Calculated properties

Formula, Symmetry, System, Functional, Result
Au2MgMnO6, C2/c, -, r2SCAN+U, elastic constant (C46) -13.2 GPa
Hg2Mn3O8, C2/m, -, r2SCAN+U, electron density of states mass 2.2 m_e; effective density of conduction states at 300 K 8.3e+19 per cm³; distance to the next conduction band of its spin 0.14 eV; hole mass 5.5 m_e; hole density of states mass 7.7 m_e; effective density of valence states at 300 K 5.4e+20 per cm³
Pd3RhZr8, P4/mmm, -, r2SCAN meta-GGA, absorption of a small sphere in water (400 to 700 nm) 14 μm²/μm³; absorption of a small sphere in water (700 to 1350 nm) 4.0 μm²/μm³
Br7La2Rb, Cmmm, -, r2SCAN+rVV10, energy above hull 97 meV/atom; cohesive energy 4.13 eV/atom; density 3.85 g/cm³
Ag3Ba, Pnma, -, r2SCAN meta-GGA, reflectance (450 nm) 56 %; reflectance (550 nm) 59 %; reflectance (633 nm) 61 %; reflectance (650 nm) 60 %
Co2PtSe4, Fd-3m, -, r2SCAN meta-GGA, "electrons per atom (filled shells, Co 3d) 7.8; band centre from the Fermi level (filled shells, Co 3d) -1.74 eV; electrons per atom (filled shells, Pt 5d) 8.8; band centre from the Fermi level (filled shells, Pt 5d) -3.20 eV; electrons per atom (filled shells, Se 4p) 4.3; band centre from the Fermi level (filled shells, Se 4p) -4.20 eV"
Br6InRb2Sc, R-3, -, r2SCAN+rVV10, volume 35.2 Å³ per atom
AuBa2Ga4In3, P-4m2, -, r2SCAN meta-GGA, states at Fermi level with spin-orbit coupling 0.33 per eV per atom
AsLa4SbSe2, P2/m, -, r2SCAN+rVV10, resistivity times mean free path along worst axis 26.6 ×10⁻¹⁶ Ω m²
C9H9N3O5, P-1, -, r2SCAN+rVV10, volume 9.3 Å³ per atom
BaO4PRb, Pnma, -, r2SCAN meta-GGA, mean Bader basin volume (Rb) 23.0 Å³; mean Bader basin volume (Ba) 23.7 Å³; mean Bader basin volume (P) 2.8 Å³; mean Bader basin volume (O) 15.9 Å³
Rh2Si, Pnma, -, r2SCAN meta-GGA, bulk modulus 242 GPa
As2CaMn2, P-3m1, -, r2SCAN meta-GGA, electron mass (in the ab plane) 0.98 m_e; electron mass (along c) 1.1 m_e
GaIr4La2Sb3, P-4m2, 121Sb Mössbauer spectroscopy, r2SCAN meta-GGA, mean isomer shift against InSb 2.62 mm/s
PdRhRuTa, Pmmm, -, r2SCAN meta-GGA, reflectance (450 nm) 61 %; reflectance (550 nm) 64 %; reflectance (633 nm) 63 %; reflectance (650 nm) 62 %
Y3IrAg2In3, P-62m, -, r2SCAN meta-GGA, energy of formation -0.59 eV per atom
CsF3Sn, Pnma, -, r2SCAN meta-GGA, electron density of states mass 2.6 m_e; effective density of conduction states at 300 K 1.1e+20 per cm³; distance to the next conduction band 0.00 eV; hole mass 2.2 m_e; hole density of states mass 4.0 m_e; effective density of valence states at 300 K 2e+20 per cm³
PbCd(BO3)2, R-3, -, r2SCAN meta-GGA, electron mass (in the ab plane) 0.44 m_e; electron mass (along c) 1.1 m_e
Cs2LiCrI6, P-3m1, -, r2SCAN+U+rVV10, electron density of states mass 5.0 m_e; effective density of conduction states at 300 K 2.8e+20 per cm³; distance to the next conduction band of its spin 0.13 eV; hole mass 1.0 m_e; hole density of states mass 0.98 m_e; effective density of valence states at 300 K 2.4e+19 per cm³
Hf3MgRh4, R-3m, -, r2SCAN meta-GGA, interband ε2 (3 eV) 13; interband ε2 (5 eV) 14
ScGa5, Cmmm, -, r2SCAN meta-GGA, nearest neighbours (Ga–Ga) 2.83 Å; nearest neighbours (Sc–Ga) 2.83 Å
FeIrNi2, P4/mmm, -, r2SCAN meta-GGA, reflectance (450 nm) 64 %; reflectance (550 nm) 67 %; reflectance (633 nm) 66 %; reflectance (650 nm) 66 %
GaBr2F, Pnna, -, HSE06 hybrid DFT, theoretical least direct gap 4.38 eV; theoretical band gap with spin-orbit coupling 4.31 eV
CuGaMo2O8, C2/c, -, HSE06 hybrid DFT, theoretical least direct gap 1.45 eV; theoretical band gap with spin-orbit coupling 1.21 eV